Calculated properties

| Compound | Symmetry | Method | Resistivity of a square wire of width 8 nm at 300 K [uOhm cm] |
|---|---|---|---|
| cobalt monogermanide | P-62m, No. 189 | PBEsol | 4.0 |
| Ni6Si2B | P-62m, No. 189 | PBEsol | 22.9 |
| Tb2Ni6InAl9 | P6/mmm, No. 191 | PBEsol | 13.1 |
| Pa2AlGe5 | P4/mmm, No. 123 | PBEsol | 17.5 |